Computed values

Task: estimate the DFT-PBE result for Föppl-structure LiO (112̄0) (7.9 Å thick).
Answer: IP 4.54 eV

Task: estimate the DFT-PBEsol result for hcp Al (P63/mmc).
Answer: a-axis lattice constant 2.845 Å, c-axis lattice parameter 4.672 Å, ρ 2.737 g/cm3, mean nearest-neighbour distance 2.845 Å and average bond length from Al to its 12 closest atoms 2.850 Å
As measured, Al (phase not stated) has a density of 2.7 g/cm³ (4.2 K, 99.7% purity).